Computed values

Sc3Ru4Bi (space group Im-3m) by r2SCAN+rVV10 → V/N 16.4 Å³/atom
Ra2RuH6 (space group Fm-3m), (111) surface by r2SCAN+rVV10 → surface energy per unit area 0.51 J/m2
FeGe2 (space group I4/mcm), (101) surface by DFT-r2SCAN → surface energy per unit area 1.04 J/m2
orthorhombic Bi$_2$Se$_4$Sr (space group Pnma) by r2SCAN+rVV10 → E$_{form}$ -0.99 eV atom⁻¹